Calculated properties

Compound & Space group & Case & Theory & Remark & Result \\
\hline
amorphous SiO2 with 4.1 OH per nm² & - & inhibitor layer of methanesulfonic acid (bound by MeSO3H + OH* → CH3SO3* + H2O), 1.45 nm² cell & optB88-vdW//r2SCAN+rVV10 & r2SCAN+rVV10 missed its lab check on layers' densities and losses; one patch of a glass that a learned potential made; the slab has a lower form & coverage-dependent reaction energy per added molecule (0 to 0.7 molecules per nm²) -0.51 eV; coverage-dependent reaction energy per added molecule (0.7 to 1.4 molecules per nm²) -0.25 eV; coverage-dependent reaction energy per added molecule (1.4 to 2.1 molecules per nm²) -0.23 eV; coverage-dependent reaction energy per added molecule (2.1 to 2.8 molecules per nm²) -0.16 eV; coverage-dependent reaction energy per added molecule (2.8 to 3.4 molecules per nm²) -0.23 eV; coverage-dependent reaction energy per added molecule (3.4 to 4.1 molecules per nm²) 0.53 eV \\
formation of SiH* and hfac* from SiHOC(CF$_{3}$)(CHC(CF$_{3}$)(O))* on the (111) facet of Ir & - & hfac: hexafluoroacetylacetonate & harmonic transition-state theory on r2SCAN+rVV10//rev-vdW-DF2 & the same calculation in rev-vdW-DF2 missed its lab check on barriers & log10 of the rate constant of the forward reaction in s⁻¹ at 200 °C 5.8; log10 of the rate constant of the forward reaction in s⁻¹ at 300 °C 7.2; log10 of the rate constant of the forward reaction in s⁻¹ at 400 °C 8.1; log10 of the reverse rate constant in s⁻¹ at 300 °C, per site at unit coverages 8.5 \\
amorphous Al$_{2}$O$_{3}$ film with TiN(001) top and bottom electrodes and 5.2 × 10¹⁴ cm⁻² of extra oxygen & - & O atom (bonded to 2 Al at 1.83 to 1.89 Å and 1 La at 2.39 Å; bonded to the added La; 4.2 Å into the amorphous Al2O3 from the electrode's outer plane) at La on Al's site (3.6 Å into the amorphous Al2O3 from the electrode's outer plane) in a stack & r2SCAN ΔSCF & atoms' shifts narrowly missed their lab check; one small model of the interface; the stack has a lower, rebuilt form; includes a wider rearrangement of the stack; atoms move off their sites; the shift's zero is unsure by a few tenths of an eV & O 1s XPS peak shift toward higher binding energy relative to the mean line of defect-free a-Al$_{2}$O$_{3}$ at 3–5.5 Å from the metal -0.91 eV \\
dissociation of adsorbed CH$_{2}$CH$_{2}$OH into adsorbed CH$_{2}$CHOH and H on Ni(111) & - & - & r2SCAN+rVV10//rev-vdW-DF2 & not checked against measurements & surface reaction energy ΔE, each adsorbate in its own cell -0.27 eV \\
perovskite-type SrSnO$_{3}$ & - & -1% biaxially strained (001) film, P21/m structure, pseudo-cubic axes a ≤ b, single-domain fixed-strain response at 0 K & LDA & not checked against measurements & relative permittivity normal to the film between −1 and +1 MV/cm 16.1; out-of-plane induced polarization at 1 MV/cm 1.34 μC/cm²; out-of-plane energy storage density at 1 MV/cm 0.67 J/cm³ \\
am-InGaZnO$_{4}$ & - & O atom (neighbours Zn at 2.02 Å (which has 5 O), In at 2.22 Å (6 O), In at 2.24 Å (6 O), In at 2.32 Å (6 O); 2.56 Å from the defect) at interstitial H (charge -1; as H on metal; nearest metals Ga at 1.6 Å, In at 2.5 Å, In at 2.8 Å, In at 3.1 Å and Ga at 3.2 Å) & HSE06 ΔSCF on r2SCAN geometries & not checked against measurements; a learned potential made the glass; usually not the lowest form at this charge; without the cell's charged background, about 0.2 eV higher per unit of positive charge & O 1s core-level shift (CLS) from the mean O binding energy in the pristine film -0.69 eV \\
O + Cr system (two neutral atoms in free space) & - & lowest state found, head-on (180° c.m. scattering), c.m. energies & scalar-relativistic Hartree-Fock & not checked against measurements & minimum interatomic separation R$_{min}$ in a collision at 3000 eV 0.2286 Å \\
an isolated pair of neutral Co and Rh atoms & - & lowest electronic state found, relative to the separate atoms & scalar-relativistic Hartree-Fock & not checked against measurements & interaction energy at a separation of 0.7 Å 551.0 eV; interaction energy at a separation of 0.8 Å 313.8 eV; interaction energy at a separation of 0.9 Å 187.0 eV; interaction energy at a separation of 1 Å 115.0 eV; interaction energy at a separation of 1.1 Å 72.68 eV; interaction energy at a separation of 1.2 Å 47.30 eV \\
gaseous IrMe3 & - & name: trimethyliridium & binary-encounter-Bethe (BEB) theory on Hartree-Fock orbitals with an ωB97M-V threshold & not checked against measurements; Hartree-Fock's electronic state may differ from DFT's & peak value of the total electron ionisation cross-section Q$_{ion}$ 16.1 Å²; electron impact energy at maximum σ$_{ion}$ 72 eV \\
the gas-phase reaction Al(CH2CHCH2)Cl2 → AlHCl2 + CH2CCH2 & - & - & rev-vdW-DF2//PBE0-D3(BJ) & not checked against measurements & heat of reaction, ΔH, at 298 K 151.9 kJ/mol \\
layered perovskite Sr$_{3}$Ti$_{2}$O$_{7}$ (Ruddlesden-Popper type) with Pb occupying 1 of the Sr sites in every 2 formula units & - & stress-free, space group P1, the ideal Ruddlesden-Popper cell's axes a ≤ b & r2SCAN+rVV10 & not checked against measurements & lattice parameter a 3.890 Å; b-axis lattice constant 3.900 Å; unit-cell edge length c 20.383 Å; volume per f.u. 154.61 Å3; average cation–anion–cation bond angle between linked octahedra 176.7 degrees; maximum lattice angle deviation from 90° 0.6 degrees \\
Sn5 cluster on Mo(110) & - & lowest-energy geometry found, no chemical reaction with the support & GGA-PBEsol & the same calculation in r2SCAN+rVV10 missed its lab check; the program warned about an electronic state & cohesive energy per atom of the adsorbed cluster, including its bonding to the surface, vs. free atoms (positive = bound) 4.84 eV \\
amorphous HfO2 with 6.7 OH per nm² & - & full inhibitor layer of chlorotrimethylsilane (bound by SiMe3Cl + H* → SiC3H9* + HCl), 1.19 nm² cell, 2.5 molecules per nm² & r2SCAN+rVV10 & one patch of a glass that a learned potential made & mean Si–O bond distance between adsorbate and surface 1.66 Å; mean net Bader charge of the largest adsorbed fragment per molecule 0.84 e; μ$_{cell}$(inhibited) − μ$_{cell}$(uninhibited), positive for the positive end outward 0.15 e Å \\
single silicon atom adsorbed on the Si/Ta-terminated (11$\bar{2}$0) facet of TaSi$_{2}$ in the C40 structure & - & unreconstructed, termination with the lowest surface energy & r²SCAN & not checked against measurements; this ideal face wouldn't be stable in equilibrium & effective formation energy with chemical potentials set by the stoichiometric bulk crystal at 300 °C -0.48 eV \\
Ir$_{4}$Ca$_{3}$Ge$_{4}$ & I$\bar{4}$3m, #217 & r²SCAN geometry & r²SCAN & - & ρ₀λ product (constant mean free path approximation) 30.4 ×10⁻¹⁶ Ω m² \\
gaseous IrI(CO)2 & - & name: dicarbonyliodoiridium & r2SCAN-D4//ωB97X-D3(BJ) & not checked against measurements; probably a little low, as the bonds to iodine come out too short & vertical first electron affinity 1.80 eV; anion vertical detachment energy 2.66 eV \\